First-principles data

Task: estimate the rev-vdW-DF2 result for Ni(CO)4 on Ni/Si-terminated NiSi(111) with 2.6 preadsorbed N(CH3)2 per nm² (cell cross-section 1.16 nm^2).
Answer: adsorbate Ni–C bond length 1.81 Å and adsorbate C–O bond length 1.15 Å